Within PBEsol ΔSCF on r²SCAN+rVV10 geometries, a Si atom (bonded to 3 H and N; one of 2 alike) of intact adsorbed trisilylamine on clean TiN(100) surface (adsorption density 0.86 nm⁻²) (remark: not checked against measurements; at best metastable, as a reacted form is lower) is found to have a core-level Si 2p3/2 binding-energy shift (relative to Si bonded to 3 H and N in gaseous SiH3(NSi2H6), after adding the adsorbate-free surface's work function) of -2.22 eV.